{"formula": "monoclinic Cs2KCdF6", "sg": "C2/m", "xc": "DFT (LDA)", "electronic density of states near the Fermi level (within about 0.2 eV) [states/eV per atom]": 0.911}
{"formula": "hexagonal TiZrSnC", "sg": "P-6m2", "xc": "r2SCAN+SOC", "electronic density of states near the Fermi level (within about 0.2 eV) [states/eV per atom]": 0.421}
{"formula": "orthorhombic Mn2OsSi", "sg": "Pmmm", "case": "(100) in-plane biaxial strain of +2.4%, no out-of-plane cell relaxation", "xc": "PBEsol+SOC", "remark": "doubtful", "electronic density of states near the Fermi level (within about 0.2 eV) [states/eV per atom]": 0.526, "largest single-site spin moment (m_max) [Bohr magnetons]": 2.810, "maximum magnitude of the site-projected orbital moment [Bohr magnetons]": 0.046}
{"formula": "orthorhombic LaAg", "sg": "Cmcm", "xc": "optB88-vdW", "electronic density of states near the Fermi level (within about 0.2 eV) [states/eV per atom]": 1.056, "mean magnitude of the group velocity on the Fermi surface [10⁵ m/s]": 2.709}
{"formula": "Zn2Si", "sg": "Fm-3m", "case": "-1% biaxial strain in the (001) plane", "xc": "OFR2", "electronic density of states near the Fermi level (within about 0.2 eV) [states/eV per atom]": 0.208, "mean magnitude of the group velocity on the Fermi surface [10⁵ m/s]": 9.908, "strain energy per atom [meV/atom]": 0.815, "average in-plane stress (tensile positive) [GPa]": -0.585}
{"formula": "tetragonal Ba2Cu2CoO2Se2", "sg": "I4/mmm", "xc": "DFT (r2SCAN)", "remark": "doubtful: the run may have ended in a false, metastable or unconverged electronic or spin state", "electronic density of states near the Fermi level (within about 0.2 eV) [states/eV per atom]": 0.256, "spin polarization ratio near the Fermi energy [%]": -70.45, "largest single-site spin moment (m_max) [Bohr magnetons]": 2.387}
{"formula": "B2 CoSi", "case": "+0.5% strain applied along the [001] axis", "xc": "MS0", "electronic density of states near the Fermi level (within about 0.2 eV) [states/eV per atom]": 0.126, "spin polarization ratio near the Fermi energy [%]": 42.38, "largest single-site spin moment (m_max) [Bohr magnetons]": 0.964, "strain energy per atom [meV/atom]": 0.212, "uniaxial stress σ (positive in tension) [GPa]": 1.209}
{"formula": "Ta", "sg": "Im-3m", "case": "+4.5% shear strain between [110] and [001]", "xc": "hybrid DFT (HSE06)", "electronic density of states near the Fermi level (within about 0.2 eV) [states/eV per atom]": 1.097, "mean magnitude of the group velocity on the Fermi surface [10⁵ m/s]": 6.922}
{"formula": "Ba3SrZn2Bi2Sb2", "sg": "Pm", "xc": "DFT (LDA)", "electronic density of states near the Fermi level (within about 0.2 eV) [states/eV per atom]": 0.124}
{"formula": "rutile IrO2", "case": "+2% strain applied along the [100] axis", "xc": "r2SCAN+SOC", "electronic density of states near the Fermi level (within about 0.2 eV) [states/eV per atom]": 0.456, "strain energy per atom [meV/atom]": 1.382, "uniaxial stress σ (positive in tension) [GPa]": 2.135}
{"formula": "trigonal CaLa2Se3", "sg": "P-3m1", "case": "constrained to the BaLa2Se3 lattice", "xc": "hybrid DFT (HSE06)", "electronic density of states near the Fermi level (within about 0.2 eV) [states/eV per atom]": 0.267}
{"formula": "TaCoGe", "sg": "P4/nmm", "case": "-0.75% uniaxial strain along [001]", "xc": "DFT (r2SCAN)", "electronic density of states near the Fermi level (within about 0.2 eV) [states/eV per atom]": 0.360, "strain energy per atom [meV/atom]": 0.744, "uniaxial stress σ (positive in tension) [GPa]": -2.291}
{"formula": "monoclinic PtGe", "sg": "C2/m", "case": "pressure: 2 GPa", "xc": "DFT (PBEsol)", "electronic density of states near the Fermi level (within about 0.2 eV) [states/eV per atom]": 0.405}
{"formula": "hexagonal CuSe2", "sg": "P63/mmc", "xc": "DFT (r2SCAN)", "electronic density of states near the Fermi level (within about 0.2 eV) [states/eV per atom]": 0.504, "polarization-averaged intraband plasma energy [eV]": 4.259, "in-plane Drude plasma frequency [eV]": 3.980, "c-axis Drude plasma frequency [eV]": 4.768, "orientationally averaged ρλ figure of merit [10⁻¹⁶ Ω m²]": 15.54, "ρλ figure of merit for basal-plane transport [10⁻¹⁶ Ω m²]": 17.97, "measured": "CuSe2 (phase not stated): plasma energy = 5.4 eV (approximate, free-carrier part with interband transitions removed, reflectivity Drude-oscillator fit)"}
{"formula": "tetragonal LaNiAl3", "sg": "I-4m2", "case": "constrained to the LaNiGa3 lattice", "xc": "DFT (r2SCAN)", "electronic density of states near the Fermi level (within about 0.2 eV) [states/eV per atom]": 0.504}
{"formula": "tetragonal BaGaSiF", "sg": "P4/nmm", "xc": "DFT (r2SCAN)", "remark": "doubtful", "electronic density of states near the Fermi level (within about 0.2 eV) [states/eV per atom]": 0.100}
{"formula": "triclinic WMo2", "sg": "P-1", "xc": "hybrid DFT (HSE06)", "electronic density of states near the Fermi level (within about 0.2 eV) [states/eV per atom]": 0.387}
{"formula": "tetragonal Sc3Co2Ga", "sg": "P4/mmm", "case": "-3.6% strain along the [001] axis, no transverse cell relaxation", "xc": "DFT (LDA)", "electronic density of states near the Fermi level (within about 0.2 eV) [states/eV per atom]": 0.630, "spin polarization ratio near the Fermi energy [%]": 5.86, "largest single-site spin moment (m_max) [Bohr magnetons]": 0.273}
{"formula": "tetragonal Rh2ZnSi", "sg": "P4/mmm", "case": "constrained to the Rh2ZnAl lattice", "xc": "DFT (r2SCAN)", "electronic density of states near the Fermi level (within about 0.2 eV) [states/eV per atom]": 0.328, "mean magnitude of the group velocity on the Fermi surface [10⁵ m/s]": 4.966, "polarization-averaged intraband plasma energy [eV]": 4.810, "in-plane Drude plasma frequency [eV]": 5.095, "c-axis Drude plasma frequency [eV]": 4.182, "orientationally averaged ρλ figure of merit [10⁻¹⁶ Ω m²]": 15.32}
{"formula": "tetragonal CuO", "sg": "P42/mmc", "case": "constrained to the AgO lattice", "xc": "MS-B86bl", "electronic density of states near the Fermi level (within about 0.2 eV) [states/eV per atom]": 0.619, "mean magnitude of the group velocity on the Fermi surface [10⁵ m/s]": 2.779}
{"formula": "trigonal CaIrPtO6", "sg": "P312", "xc": "PBEsol+SOC", "electronic density of states near the Fermi level (within about 0.2 eV) [states/eV per atom]": 0.401, "largest single-site spin moment (m_max) [Bohr magnetons]": 0.880, "maximum magnitude of the site-projected orbital moment [Bohr magnetons]": 0.040}
{"formula": "tetragonal YNb2Ni2", "sg": "I4/mmm", "xc": "DFT (PBEsol)", "electronic density of states near the Fermi level (within about 0.2 eV) [states/eV per atom]": 1.407}
{"formula": "hexagonal NbZr2", "sg": "P6/mmm", "xc": "DFT (PBEsol)", "electronic density of states near the Fermi level (within about 0.2 eV) [states/eV per atom]": 1.272, "mean magnitude of the group velocity on the Fermi surface [10⁵ m/s]": 3.300}
{"formula": "D019 Mn3Ge", "case": "(11-20) in-plane biaxial strain of +2.4%, no out-of-plane cell relaxation", "xc": "r2SCAN+rVV10", "electronic density of states near the Fermi level (within about 0.2 eV) [states/eV per atom]": 0.778, "spin polarization ratio near the Fermi energy [%]": -42.05, "largest single-site spin moment (m_max) [Bohr magnetons]": 3.730, "measured": "unstrained Mn3Ge (hexagonal, P63/mmc): ordered moment = 2 μB (for Mn, neutron diffraction)"}